Computed values

Ag_4 on fully CH3-terminated Si(111) (one CH3 on each top Si atom), lowest-energy flat-lying configuration by r²SCAN+rVV10 (remark: the flat form may be barely stable, or a saddle) -> shortest Ag-Ag internuclear distance in the cluster 2.59 Å, distance to the nearest surface H atom 2.74 Å, sum of the Bader charges of the cluster atoms 0.04 e, cluster-projected net spin moment, Hirshfeld scheme 0.0 Bohr magnetons, E_adh (vs. isolated cluster at its as-adsorbed geometry, positive if bound) 0.67 eV
adsorbed silver cluster of 3 atoms on clean monoclinic HfO2(-111), lowest-energy 3D or upright configuration by r²SCAN+rVV10 -> shortest Ag-Ag internuclear distance in the cluster 2.61 Å, distance to the nearest surface O atom 2.17 Å, sum of the Bader charges of the cluster atoms 0.09 e, cluster-projected net spin moment, Hirshfeld scheme 0.7 Bohr magnetons, E_adh (vs. isolated cluster at its as-adsorbed geometry, positive if bound) 2.21 eV
a 4-atom Ag cluster on θ-TaN(0001), with a full layer of NH in the places of the next N, lowest heaped or upright form by PBEsol (remark: an idealized termination) -> shortest Ag-Ag internuclear distance in the cluster 2.60 Å, distance to the nearest surface H atom 2.20 Å, sum of the Bader charges of the cluster atoms -0.02 e, cluster-projected net spin moment, Hirshfeld scheme 0.0 Bohr magnetons, E_adh (vs. isolated cluster at its as-adsorbed geometry, positive if bound) 1.04 eV
silver cluster (n = 3) on a monolayer WS2 support, lowest-energy flat-lying configuration by r²SCAN+rVV10 -> shortest Ag-Ag internuclear distance in the cluster 2.65 Å, distance to the nearest surface S atom 2.85 Å, sum of the Bader charges of the cluster atoms 0.49 e, cluster-projected net spin moment, Hirshfeld scheme 0.4 Bohr magnetons, E_adh (vs. isolated cluster at its as-adsorbed geometry, positive if bound) 1.33 eV
a 6-atom Ag cluster on bare TaC(100), lowest heaped or upright form by r²SCAN+rVV10 -> shortest Ag-Ag internuclear distance in the cluster 2.71 Å, distance to the nearest surface C atom 2.24 Å, sum of the Bader charges of the cluster atoms -0.42 e, cluster-projected net spin moment, Hirshfeld scheme 0.0 Bohr magnetons, E_adh (vs. isolated cluster at its as-adsorbed geometry, positive if bound) 5.89 eV
3-atom Ag nanocluster on adsorbate-free beta-Si3N4(0001), lowest-energy 3D or upright configuration by r²SCAN+rVV10 (remark: the surface is metastable, as it has a lower form) -> shortest Ag-Ag internuclear distance in the cluster 2.61 Å, distance to the nearest surface N atom 2.20 Å, sum of the Bader charges of the cluster atoms 0.38 e, cluster-projected net spin moment, Hirshfeld scheme 0.4 Bohr magnetons, E_adh (vs. isolated cluster at its as-adsorbed geometry, positive if bound) 3.81 eV
a 2-atom Ag cluster on Ru(0001), lowest flat-lying form by r²SCAN+rVV10 (remark: the program warned about an electronic state) -> shortest Ag-Ag internuclear distance in the cluster 2.82 Å, distance to the nearest surface Ru atom 2.74 Å, sum of the Bader charges of the cluster atoms 0.03 e, cluster-projected net spin moment, Hirshfeld scheme 0.0 Bohr magnetons, E_adh (vs. isolated cluster at its as-adsorbed geometry, positive if bound) 4.57 eV
a 5-atom Ag cluster on monolayer WSe2, lowest flat-lying form by r²SCAN+rVV10 (remark: the program warned about an electronic state; the flat form isn't level) -> shortest Ag-Ag internuclear distance in the cluster 2.66 Å, distance to the nearest surface Se atom 2.74 Å, sum of the Bader charges of the cluster atoms 0.23 e, cluster-projected net spin moment, Hirshfeld scheme 0.5 Bohr magnetons, E_adh (vs. isolated cluster at its as-adsorbed geometry, positive if bound) 1.94 eV
a 5-atom Ag cluster on bare WC(0001), ending in W, lowest heaped or upright form by r²SCAN+rVV10 -> shortest Ag-Ag internuclear distance in the cluster 2.70 Å, distance to the nearest surface W atom 2.75 Å, sum of the Bader charges of the cluster atoms -0.94 e, cluster-projected net spin moment, Hirshfeld scheme 0.0 Bohr magnetons, E_adh (vs. isolated cluster at its as-adsorbed geometry, positive if bound) 8.89 eV
Ag6/Pt(111), lowest-energy flat-lying configuration by r²SCAN+rVV10 (remark: the program warned about an electronic state) -> shortest Ag-Ag internuclear distance in the cluster 2.82 Å, distance to the nearest surface Pt atom 2.72 Å, sum of the Bader charges of the cluster atoms 1.02 e, cluster-projected net spin moment, Hirshfeld scheme 0.0 Bohr magnetons, E_adh (vs. isolated cluster at its as-adsorbed geometry, positive if bound) 10.27 eV
2-atom Ag cluster on bare NiSi(010), in the setting Pnma, whose b is the shortest axis, most stable structure found, including reactions with the surface by r²SCAN+rVV10 (remark: may include a change of the surface itself; it reacts with the surface, and a lower structure may well be missing; the thin slab distorts; the surface is metastable, as it has a lower form) -> shortest Ag-Ag internuclear distance in the cluster 2.93 Å, distance to the nearest surface Si atom 2.47 Å, sum of the Bader charges of the cluster atoms -0.08 e, cluster-projected net spin moment, Hirshfeld scheme 0.0 Bohr magnetons, E_adh (vs. isolated cluster at its as-adsorbed geometry, positive if bound) 4.87 eV
Ag_2/4H-SiC(0001) with each topmost Si atom capped by one H, lowest-energy 3D or upright configuration by r²SCAN+rVV10 -> shortest Ag-Ag internuclear distance in the cluster 2.54 Å, distance to the nearest surface H atom 2.13 Å, sum of the Bader charges of the cluster atoms -0.04 e, cluster-projected net spin moment, Hirshfeld scheme 0.0 Bohr magnetons, E_adh (vs. isolated cluster at its as-adsorbed geometry, positive if bound) 0.63 eV
a 3-atom Ag cluster on bare wurtzite ZnO(10-10), lowest heaped or upright form by r²SCAN+rVV10 -> shortest Ag-Ag internuclear distance in the cluster 2.62 Å, distance to the nearest surface O atom 2.24 Å, sum of the Bader charges of the cluster atoms 0.57 e, cluster-projected net spin moment, Hirshfeld scheme 0.1 Bohr magnetons, E_adh (vs. isolated cluster at its as-adsorbed geometry, positive if bound) 2.96 eV